Calculated properties

Compound  Case  Theory  Remark  ΔEB(O 1s, initial state) with respect to the pristine-film O average [eV]  Change in the atom's initial-state O 1s binding energy on introducing the defect [eV]
amorphous InGaZnO4  O atom (bonded to 2 Ga and 1 Zn; 3.38 Å from the defect) at interstitial H (charge +1; as a hydroxyl; nearest metals Ga at 2.4 Å, In at 2.6 Å, Ga at 2.8 Å, Ga at 2.9 Å and Zn at 3.0 Å)  r2SCAN  not checked against measurements; a learned potential made the glass; includes a lasting rearrangement of the glass; without the cell's charged background, about 0.2 eV higher per unit of positive charge; with the core hole its sign may differ  -0.08  -0.34